First-principles data

Calculations on Cu1 I1 O2 Sr1 in Cmcm with DFT (r2SCAN) yield a formation energy of -1.63 eV per atom. With DFT (r2SCAN), we obtain for Cm5Nb2O12 in C2/m a formation energy of -3.37 eV per atom. With DFT (r2SCAN), we obtain for Ag1 Sn6 Sr2 in Amm2 a formation energy of -0.35 eV per atom. Calculations on In1 La12 Rh6 in Im-3 with DFT (r2SCAN) yield a formation energy of -0.63 eV per atom. With DFT (r2SCAN), we obtain for Al2 Au2 Dy1 in P4/nmm a formation energy of -0.78 eV per atom. Calculations on Rb3Np2PuTe6 in P-31m with r²SCAN+rVV10 yield a formation energy of -1.41 eV per atom. With DFT (r2SCAN), we obtain for La1 Y3 in Cmmm a formation energy of 0.06 eV per atom. Calculations on Cs1 O8 S2 Sb1 in P212121 with DFT (r2SCAN) yield a formation energy of -1.62 eV per atom. With DFT (r2SCAN), we obtain for Pt1 Sb1 Si1 in Pbca a formation energy of -0.52 eV per atom. With r²SCAN+rVV10, we obtain for C2H7ClN4O4S in P-1 a formation energy of -0.27 eV per atom. Calculations on Ti6GaGe in P-6m2 with DFT (r2SCAN) yield a formation energy of -0.40 eV per atom. With r²SCAN+rVV10, we obtain for Ba3 Ce1 S6 V1 in R-3c a formation energy of -2.23 eV per atom. With r²SCAN+U, we obtain for Y2MgNiO6 in R-3 a formation energy of -2.81 eV per atom. With DFT (r2SCAN), we obtain for Au1 Hf1 In1 Zr1 in P4mm a formation energy of -0.43 eV per atom. With r²SCAN+U, we obtain for LiCoMnO4 in Imma a formation energy of -1.82 eV per atom. With r²SCAN+rVV10, we obtain for Ba3GeO in Imma a formation energy of -1.56 eV per atom. Calculations on Ti2NbGa4 in I4/mmm with DFT (r2SCAN) yield a formation energy of -0.43 eV per atom. With DFT (r2SCAN), we obtain for Mg1 O6 Pb2 U1 in P21/c a formation energy of -2.42 eV per atom. With r²SCAN+rVV10, we obtain for Cr2 Se6 Tl3 U1 in C2/m a formation energy of -0.87 eV per atom. Calculations on Y6SbS4 in Cmcm with DFT (r2SCAN) yield a formation energy of -1.91 eV per atom. Calculations on Rh2 Sb2 Ti1 Zr1 in Pm with DFT (r2SCAN) yield a formation energy of -1.03 eV per atom. Calculations on K2Pt(CO3)2 in C2/m with DFT (r2SCAN) yield a formation energy of -1.52 eV per atom. Calculations on C4H8BrNO2 in P212121 with r²SCAN+rVV10 yield a formation energy of -0.46 eV per atom. With DFT (r2SCAN), we obtain for SrScCmO4 in Cmc21 a formation energy of -3.45 eV per atom. With DFT (r2SCAN), we obtain for Mg1 Ni17 Y1 in R3m a formation energy of -0.06 eV per atom. With r²SCAN+U, we obtain for Mn2 O6 Sr3 in I4/mmm a formation energy of -2.68 eV per atom. With r²SCAN+U+rVV10, we obtain for TlSrMnBr5 in C2/c a formation energy of -1.54 eV per atom. With DFT (r2SCAN), we obtain for Li1 Np5 S8 in P1 a formation energy of -2.09 eV per atom. With DFT (r2SCAN), we obtain for Sr2MgPd4P3 in P-4m2 a formation energy of -0.85 eV per atom. Calculations on Co1 N1 Ti6 in P-1 with DFT (r2SCAN) yield a formation energy of -0.56 eV per atom. With DFT (r2SCAN), we obtain for Ir1 S2 Y3 in I4/mmm a formation energy of -1.76 eV per atom. Calculations on Nb1 Pt4 Zr1 in C2/m with DFT (r2SCAN) yield a formation energy of -0.93 eV per atom.